Simulation summary

formula & symmetry & case & theory & result \\
\hline
Cd5Hg3Se6Te2 & R3m & -1.5% uniaxial strain along [1-100] & HISS & calculated bandgap energy 0.47 eV \\
Co2FeAl4 & I4mm & - & MACE-MPA-0 (machine-learned potential) & B$_{0}$ 108 GPa \\
alpha-tungsten hexachloride & - & +2.25% shear, axes [1$\bar{1}$00] and [11$\bar{2}$0] & r²SCAN+D3(BJ) & calculated lowest direct band-gap energy E$_{dir}$ 1.952 eV \\
K$_{2}$NiPbO$_{4}$ & P2/m & AFM, alternating (010) planes & DFT-r2SCAN & largest atomic spin magnetic moment 1.676 μB; relative energy E$_{rel}$ (FM-initialized state taken as zero) 0.49 meV per Ni atom \\
ScTiRu6B & P4/nmm & - & SevenNet-0 (machine-learned potential) & S-wave velocity of the polycrystalline material 1.389 km/s; Debye characteristic temperature from elastic data 195.0 K \\
TaWCo$_{3}$Cu & R3m & - & DFT-r2SCAN & formation energy 0.03 eV/atom \\
antiperovskite Sc$_{3}$InN & Pm$\bar{3}$m & +2.4% biaxial strain parallel to (111), zero out-of-plane strain & vdW-DF-cx & average DOS within approximately ±0.2 eV of the Fermi level 0.514 states/eV per atom \\
Cd$_{3}$PtAu$_{2}$ & P4/mmm & - & PET-OMAD-S (machine-learned potential) & Hill shear modulus 28.35 GPa; E$_{VRH}$ 78.93 GPa; elastic modulus C$_{11}$ 150.2 GPa; elastic modulus C$_{12}$ 99.05 GPa; elastic modulus C$_{13}$ 114.0 GPa; elastic modulus C$_{33}$ 146.6 GPa \\